With r2SCAN ΔSCF, we obtain for F on the O site neighboring the Al vacancy in rhombohedral perovskite lanthanum aluminate (charge -2, atom: Al with 5 O at 1.83 to 1.90 Å and 1 F at 1.87 Å, 1.9 Å from the defect) (remark: such values missed their lab check, which had only other elements) an Al 2p core-level binding energy shift from the defect-free crystal of 0.11 eV, an initial-state term of ΔEB(Al 2p) (defective minus perfect crystal) of 0.07 eV and a final-state relaxation contribution to the Al 2p BE shift from the perfect-lattice value of 0.04 eV.

Calculations on an Al atom (bonded to 5 O at 1.73 to 2.01 Å; 3.6 Å from the defect's centre; 2.1 Å into the amorphous Al2O3 from the interface) at an O vacancy with added S (charge +6; 1.1 Å into the amorphous In3GaZn2O8 from the interface) in a stack of amorphous Al2O3 on amorphous In3GaZn2O8 with PBEsol ΔSCF on HSE06 geometries (remark: atoms' shifts narrowly missed their lab check; one small model of the interface; includes a wider rearrangement of the stack; an unsure alignment; atoms move off their sites; the passivant doesn't stay bonded at the defect; the frozen core made Al's shifts 12% off in test molecules) yield an Al 2p BE shift vs. the same atom without the defect of 1.62 eV, an Al 2p initial-state shift referenced to the same atom without the defect of 1.61 eV and an Al 2p chemical shift due to final-state effects, relative to the same atom in the defect-free system of 0.01 eV.